According to r2SCAN+rVV10, 3-hexyne adsorbed on amorphous WO3 surface bearing 4.1 OH groups per square nanometer, a model of the native oxide on W metal (supercell area of 1.46 nm²) (remark: one patch of a glass that a learned potential made) has an adsorption-induced change in cell dipole moment, positive with the positive end outward of 0.38 e Å, a zero-point correction to the adsorption energy, ΔE_ZPE of 0.04 eV and a ΔS_ads (harmonic, 250 °C, 1 bar) of -167 J/(mol K).
At the harmonic transition-state theory on r2SCAN+rVV10//rev-vdW-DF2 level, the reaction Al(dmap)Cl2* → Al(dmap)Cl* + Cl* on Al/Ni-terminated NiAl(110) (dmap: 1-dimethylamino-2-propoxide) (remark: the same calculation in rev-vdW-DF2 missed its lab check on barriers; the saddle has no imaginary mode on a rigid slab) shows a log10 of the reverse reaction rate per site in s⁻¹ at unit coverages and 300 °C of 12.9 and a log10 of the reactive sticking coefficient at 300 °C of 0.0.
At the r2SCAN on HSE06 geometries level, a Zr_{Si} center in α-quartz silica in P3_221, No. 154 (charge -1, spin 1/2, about C2 symmetry, nucleus: Si with 4 O at 1.58 to 1.63 Å, 3.21 Å from the atom with the most spin, mean of 2 alike) (remark: a lower, rearranged state exists) shows a site spin magnetisation (Voronoi-cell integration) of 0.007 electrons.
At the ωB97M-V//ωB97X-D3(BJ) level, the gas-phase ion-pair formation e⁻ + BMe(NEtMe) → B(NEtMe)⁺ + CH3⁻ + e⁻ (remark: not checked against measurements) shows a thermochemical onset at 0 K of 10.88 eV.